r²SCAN gives MgHgSi2As4 in I-4, tetragonal an ordinary refractive index of 3.419 and a refractive index n_c (E ∥ c) of 3.350. r2SCAN+rVV10 gives LaZnSbS in R-3m, rhombohedral (for T = 300 K) a force from third-order IFCs as % of that from second-order IFCs at classical thermal displacements of 22, a % of heat-carrying phonon scattering from 4ph processes of 8 and a Wigner coherence term as a percentage of total κ_L of 4.